Simulation summary

We ran AM05 on the copper silver vanadium telluride Cu2AgVTe4 (space group P-42m, No. 111) (remark: doubtful: the cell and its end members may not have kept one structure) and found that its mixing enthalpy with respect to P-43m Cu3VTe4 and P-43m Ag3VTe4 is -4.529 meV/atom.